Calculated properties

a-HfO2/ML-MoS2, Hf atom (bonded to 6 O at 2.02 to 2.46 Å; 2.1 Å from the defect's centre; 2.0 Å into the amorphous HfO2 from the interface) at an O dangling bond (backed by one Hf) (charge -1; 2.0 Å into the amorphous HfO2 from the interface) in a stack by HSE06 on HSE06+D3(BJ) geometries (remark: one small model of the interface) => ground-state IAO charge of Hf 1.57 e
interface model of orthorhombic Hf0.5Zr0.5O2(100) on a-SiO2, Hf atom (bonded to 7 O at 2.06 to 2.26 Å; 3.7 Å into the orthorhombic Hf0.5Zr0.5O2 from the interface) in a stack by HSE06 hybrid DFT (remark: one small model of the interface; the alloy is an ordered stand-in) => ground-state IAO charge of Hf 1.55 e
a-La2O3 on a-HfO2, Hf atom (bonded to 5 O at 1.93 to 2.08 Å; 3.4 Å into the amorphous HfO2 from the interface) in a stack by HSE06 hybrid DFT (remark: one small model of the interface) => ground-state IAO charge of Hf 1.46 e
interface model of orthorhombic HfO2(100) on a-Al2O3, Hf atom (bonded to 7 O at 1.95 to 2.81 Å; 1.2 Å into the orthorhombic HfO2 from the interface) in a stack by HSE06 hybrid DFT (remark: one small model of the interface) => ground-state IAO charge of Hf 1.61 e
HfO2 on Si(001), Hf atom (bonded to 7 O at 1.96 to 2.67 Å; 6.9 Å into the amorphous HfO2 from the interface) in a stack by HSE06 hybrid DFT (remark: one small model of the interface) => ground-state IAO charge of Hf 1.51 e
HfO2/Ga-terminated GaAs(001), Hf atom (bonded to 6 O at 1.98 to 2.16 Å; 1.9 Å into the amorphous HfO2 from the interface) in a stack by HSE06 hybrid DFT (remark: one small model of the interface) => ground-state IAO charge of Hf 1.55 e